Within rVV10, BiSb3S4Se2 in Cm is found to have an atomic volume of 26.6 Å³/atom.
Sr2SiGeN4 in I-4 was studied in PBEsol, where its relative permittivity ε_r (electronic contribution, averaged over directions) equals 5.482, its long-wavelength refractive index n_∞ averaged over polarisation directions equals 2.341 and its linear birefringence (e-ray index minus o-ray index) equals -0.098.
SrLiSb in P-6m2, hexagonal was studied in PBEsol, where its electron effective mass m* equals 0.61 m0.
Ga2Te5 in I4/m, tetragonal (+0.75% strain applied along the [100] axis) was studied in r2SCAN (remark: without LO-TO splitting), where its highest-frequency Γ mode without LO–TO splitting equals 233 1/cm.
Pb4SSeTe2 in Pmm2, orthorhombic was studied in r2SCAN, where its atomic volume equals 31.5 Å³/atom.
Sc2Al2AsS3 in Imm2 was studied in r2SCAN, where its average distance from Al to its 6 nearest neighbors equals 2.622 Å.
SrLuO4 in Cm was studied in PBEsol (remark: doubtful: a missing or small moment may come from starting with too little spin, or none), where its DOS within ~0.2 eV of E_F equals 1.000 states/eV per atom.
Within PET-MAD-S 1.6 (machine-learned potential), Na4BaP2 in R-3m is found to have an atomic volume of 25.2 Å³/atom.